formula, symmetry, method, result
NaRuBr6, No. 84, HSE06, theoretical direct gap E_g^dir 1.09 eV
Cs2MgInSb2, No. 72, r2SCAN+rVV10, Cs 5p PDOS per atom integrated over occupied states 5.9; DOS-weighted average of E − E_F over occupied Cs 5p states -10.57 eV; In 5s PDOS per atom integrated over occupied states 1.5; DOS-weighted average of E − E_F over occupied In 5s states -4.99 eV; In 5p PDOS per atom integrated over occupied states 1.8; Sb 5s PDOS per atom integrated over occupied states 1.7